| Formula | Symmetry | Functional | Result |
|---|---|---|---|
| C18H10Se2 | P2_1/c | DD-PBE0 | theoretical VBM–CBM gap 3.66 eV |
| SrCuS2 | Cmcm | N12 | near-Fermi-level density of states (DOS, window half-width ≈ 0.2 eV) 0.153 states/eV per atom |
| Pt5RuZn4 | P4/mmm | PBEsol | near-Fermi-level density of states (DOS, window half-width ≈ 0.2 eV) 0.540 states/eV per atom |
| cadmium dichloride | R-3m | optB88-vdW | elastic modulus C33 26.53 GPa; elastic modulus C44 7.08 GPa; isotropic Poisson ratio (VRH) 0.304 |